Mg2SiTe4 in No. 121 by LDA -> E_f -0.4 eV per atom
Ga4AlN4As in No. 119, at p = 20 GPa by r2SCAN -> DOS within ~0.2 eV of EF 0.059 states/eV per atom
Sb4Se3 in R-3m, +1% uniaxial strain along [1-100] by rev-vdW-DF2 (remark: without LO-TO splitting) -> highest phonon wavenumber at q = 0 (without LO–TO splitting) 185 cm-1
YV2Ga2 in No. 139 by OFR2 -> cell volume per atom 17 A^3/atom